* PbSiGe2 (space group P-4m2): GGA-PBEsol (remark: doubtful) DOS near E_F (about ±0.2 eV) 0.113 states/eV per atom
* InBNSb (space group No. 156), biaxially strained by +2.4% in the (0001) plane: r²SCAN DOS near E_F (about ±0.2 eV) 0.120 states/eV per atom, strain energy 13.41 meV/atom, half-trace of the in-plane stress tensor (compression negative) 4.992 GPa
* W4Mo (space group R-3m), +1% biaxial strain in the (0001) plane: rSCAN DOS near E_F (about ±0.2 eV) 0.415 states/eV per atom
* Th-Pd compound ThPd (space group No. 62), biaxially strained by +1% in the (001) plane: r²SCAN DOS near E_F (about ±0.2 eV) 0.817 states/eV per atom, strain energy 1.063 meV/atom, half-trace of the in-plane stress tensor (compression negative) 0.642 GPa
* ordered In0.25Al0.75As (space group No. 10), at p = 2.5 GPa: r²SCAN DOS near E_F (about ±0.2 eV) 0.210 states/eV per atom
* Na-In compound NaIn (space group No. 59): PBE+D3 DOS near E_F (about ±0.2 eV) 0.368 states/eV per atom
* iron monoselenide (space group No. 216): MS2 (remark: not the ground state) DOS near E_F (about ±0.2 eV) 1.311 states/eV per atom, average Fermi velocity 3.135 10⁵ m/s, electron spin polarization in an energy window around E_F -54.61 %, maximum local spin moment 2.789 μ_B
* In2BAs3 (space group No. 156): SCAN DOS near E_F (about ±0.2 eV) 0.058 states/eV per atom